Computed values

Task: estimate the r2SCAN result for near-interfacial V_O defect with one H atom added, a-HfO₂ on a-In₃GaZn₂O₈ (0.1 Å deep in a-HfO₂, measured from interface 1) (remark: one site in one model; the defect moves or rebonds away from this site; a lower structure may be missing; the passivant doesn't stay bonded at the defect; binding against interstitial H probably comes from the glass's unlike sites, not an attraction; includes a wider rearrangement of the stack; not checked against measurements).
Answer: binding energy (positive if bound) relative to interstitial H 5.6 Å into the amorphous HfO2 (Fermi level at mid-gap of amorphous In3GaZn2O8) 0.57 eV

Task: estimate the PBEsol result for HfO₂ (polar orthorhombic, No. 29) doped with La on 3.12% of cation sites and H on 1.56% of anion sites (fully relaxed, single Hf₃₁LaO₆₃H SQS) (remark: not checked against measurements).
Answer: lattice constant a 5.239 Å, lattice constant b 5.035 Å and lattice constant c 5.060 Å

Q: What does harmonic transition-state theory on optB88-vdW//rev-vdW-DF2 give for Rh–CH₃C(O)CHC(CH₂)O bond cleavage in adsorbed Rh(CH₃C(O)CHC(CH₂)O) on Rh(100), with both fragments staying adsorbed (remark: the same calculation in rev-vdW-DF2 missed its lab check on barriers; the barrier may be too low, as DFT didn't follow the whole path; an earlier saddle may be higher)?
A: The log10 of the forward rate constant in s⁻¹ (200 °C) is 2.5, the log10 of the forward rate constant in s⁻¹ (300 °C) is 4.2, the log10 of the forward rate constant in s⁻¹ (400 °C) is 5.5 and the log10 of the backward rate constant in s⁻¹ (300 °C, per site at unit coverages) is 5.4.

Task: estimate the r2SCAN result for a cobalt interstitial in hexagonal La₂O₃ (remark: a lower state may be missing).
Answer: unpaired electrons (charge +3) 0.0, unpaired electrons (charge +2) 3, unpaired electrons (charge +1) 2, unpaired electrons (charge -1) 0.0, unpaired electrons (charge -2) 1 and local moment on the Co atom (charge +2, in its PAW sphere) 2.57 μB

Q: What does r2SCAN give for AlRh in Pm3̄m (under uniaxial tension along [110], all other stress components relaxed) (remark: past the first instability in r2SCAN)?
A: The transverse strain (along [001], at 25% tensile strain) is -2.1 %, the transverse strain (along [001], at 27.5% tensile strain) is -2.0 % and the transverse strain (along [001], at 30% tensile strain) is -1.7 %.

Q: What does PBEsol (partly with r2SCAN force constants) + T-matrix and Boltzmann transport give for a substitutional germanium impurity at the arsenic site in AlAs (charge state +1, 2 unpaired electrons, free-carrier scattering neglected, defect concentration 1 × 10²⁰ cm⁻³) (remark: the same calculation in r2SCAN missed its lab check on dopants that give free carriers; the defect's scattering is probably a little low; leaves out scattering by the defect's spin or reorientation; rough, as its electronic state depends on the k-points; sensitive to a small gap between the defect's levels)?
A: The lattice thermal conductivity at 300 K (with only the defect's force-constant change) is 32.6 W/(m K).

Task: estimate the r2SCAN with a full core hole result for an O atom (neighbours Ga at 1.87 Å (which has 4 O), Ga at 1.88 Å (5 O), Ga at 1.89 Å (4 O); 2.45 Å from the defect) at an O vacancy (charge 0; the missing O was bonded to 2 Ga and 1 Zn; nearest metals Ga at 1.3 Å, Zn at 1.8 Å, Ga at 2.4 Å, Ga at 2.9 Å and Zn at 3.5 Å) in amorphous Ga-Zn-O with Ga:Zn = 5:1 (remark: such values missed their lab check; a learned potential made the glass).
Answer: shift of the onset of the O K-edge absorption (relative to the same atom without the defect) -0.35 eV and shift of the centroid of the O K-edge absorption (relative to the same atom without the defect) -0.20 eV

Q: What does HSE06 give for the complex formed by a germanium-site vacancy and an oxygen-site vacancy in alpha-quartz GeO₂ (charge +1, spin 1/2, about C1 symmetry, nucleus: Ge with 4 O at 1.74 to 1.75 Å, 4.42 Å from the atom with the most spin) (remark: the isotropic part lacks core polarization)?
A: The principal ⁷³Ge hyperfine value (smallest in size) is 0.85 MHz, the principal ⁷³Ge hyperfine value (middle in size) is 0.88 MHz and the principal ⁷³Ge hyperfine value (largest in size) is 0.92 MHz.

Task: estimate the RPBE//r2SCAN+rVV10 result for the etch reaction Ni(s) + 2 HCl(g) + pyridine(g) → NiCl2(py)(g) + H2(g) (py = pyridine) of bulk Ni in Fm-3m (remark: only r2SCAN+rVV10 has a lab check's verdict).
Answer: overall reaction energy per atom removed 0.05 eV

Task: estimate the ωB97M-V/C-PCM//B3LYP-D4 result for the aqueous cleavage of the Si-Si bond of Si(OH)3-Si(SiH3)2GeH3 (a cluster model of SiGe) by OH⁻ (3 further explicit waters, etchant at 1 mol/L, associative path) (remark: this method missed its lab check).
Answer: Gibbs energy barrier at 25 °C (largest rise from the reactants or any minimum reached first) 51.2 kJ/mol and log10 of the Eyring rate per bond in s⁻¹ (25 °C, 1 mol/L of etchant) 3.8

Task: estimate the PBEsol ΔSCF on r2SCAN+rVV10 geometries result for a C atom (in C10H31N5Ta; bonded to 3 H and N; one of 10 alike) of reacted Ta(NMe2)5 (turned into C10H31N5Ta (with H from the slab, on O)) on hydroxylated anatase TiO₂(001) at a terminal OH coverage of 4.7 nm⁻² (coverage = 0.78/nm2) (remark: not checked against measurements; the real surface's full reconstruction is left out; other products may be lower).
Answer: core-level C 1s binding-energy shift (relative to C bonded to 3 H and N in gaseous Ta(NMe2)5) -0.04 eV

Task: estimate the CCSD(T)//ωB97X-D3(BJ) result for the gas-phase dissociative electron attachment e⁻ + SiMe3(OAc) → SiMe3 + OAc⁻ (remark: not checked against measurements).
Answer: thermochemical threshold energy at 0 K 2.11 eV